Computed values

Hf₆AlN (R3̄) | r2SCAN | main component Vzz of the EFG tensor at Hf: -14.8 ×10²¹ V/m² | asymmetry parameter of the electric field gradient at Hf: 0.84 | magnitude of the Hf quadrupole coupling constant: 1208 MHz | highest ν_NQR(Hf): 239 MHz | main component Vzz of the EFG tensor at Al: 0.86 ×10²¹ V/m² | asymmetry parameter of the electric field gradient at Al: 0.00
HfRuIrIn (F4̄3m) | r2SCAN | formation enthalpy: -0.70 eV/atom
Ti₄InAsN₂ (P6̄m2) | r2SCAN | shortest Ti–N bond length: 2.09 Å | shortest Ti–As bond length: 2.58 Å | shortest Ti–In bond length: 2.99 Å
Cu2CrS4 (I-42m) | r2SCAN | r2SCAN band gap without spin-orbit coupling: 0.39 eV
SrZnSnF₆ (P312) | r2SCAN shifted to the HSE06 gap | optical absorption edge at 1 μm⁻¹ (direct transitions only): 5.08 eV | calculated offset of the absorption onset above the band gap: 0.32 eV | optical absorption edge at 10 μm⁻¹ (direct transitions only): 5.21 eV | coefficient of direct absorption for 589 nm light: 0.00 per μm | limiting efficiency of a 0.5-micrometre-thick solar cell based on the direct absorption spectrum: 0.0 %
Rb₃Y₂AcSe₆ (C2/m) | r2SCAN+rVV10 | E_above_hull: 14 meV/atom | cohesive energy (E_coh): 4.65 eV/atom | theoretical density: 4.89 g/cm3 | ΔEf with SOC: -2.044 eV/atom
Na2Nb2SeS3 (P3m1) | r2SCAN | energy spacing of the two uppermost valence bands: 0.57 eV
La₉Co₂In₃ (P3̄m1) | r2SCAN | imaginary part of the interband dielectric function at 3 eV: 12 | imaginary part of the interband dielectric function at 5 eV: 7.8
La2RhCuAs2O2 (P-4m2) | r2SCAN | reflectance at 450 nm: 30 % | reflectance at 550 nm: 30 % | reflectance at 633 nm: 27 % | reflectance at 650 nm: 26 %
BaW2O4(PO4)2 (P21/c) | r2SCAN | C44: 37.3 GPa | C55: 50.0 GPa | C66: 34.6 GPa | C15: -12.1 GPa | C25: 6.3 GPa | C35: -25.3 GPa
Er₂Co₁₂P₇ (P6̄) | r2SCAN | shortest Co–P bond length: 2.11 Å | shortest Er–P bond length: 2.79 Å
rhombohedral Ni₃C | r2SCAN | atomic volume: 9.6 A^3/atom